DFT results

Cd5STe4(11-20) (space group R3m) (4.6 Å film) was studied in PBE+D3 (remark: doubtful: it includes the strain energy of another functional's geometry), where its surface formation energy equals 0.29 J/m².
Within WC, ZrTi2(10-10) (space group P6/mmm) (12.1 Å film) (remark: doubtful: it includes the strain energy of another functional's geometry) is found to have a surface formation energy of 2.22 J/m².
Within LDA, Si2CGe(11-20) (space group P3m1) (8.7 Å film) (remark: doubtful: it includes the strain energy of another functional's geometry) is found to have a surface formation energy of 0.63 J/m².
Within PBE, the (11-20) surface of Si3CGe2 (space group P3m1) (9.1 Å film) (remark: doubtful: it includes the strain energy of another functional's geometry) is found to have a surface formation energy of 0.42 J/m².
Within PET-OMat-S (machine-learned potential), niobium monophosphide(110) (space group I4_1md) (12.9 Å film) is found to have a surface formation energy of 2.14 J/m².
Within PET-MAD-S 1.6 (machine-learned potential), AuAgI2(11-20) (space group R3m) (9.1 Å film) (remark: doubtful: the cells may differ in a second way, such as a distortion that only some of them made, so their differences needn't come from the stated change) is found to have a surface formation energy of -0.08 J/m².
Within revPBE, NbTiO4(100) (space group I-4m2) (5.9 Å film) (remark: doubtful: it includes the strain energy of another functional's geometry) is found to have a surface formation energy of 0.58 J/m².
copper indium selenide(100) (space group Pmn2_1) (8.3 Å film) was studied in PBE+D3(BJ) (remark: doubtful: it includes the strain energy of another functional's geometry), where its surface formation energy equals 0.49 J/m².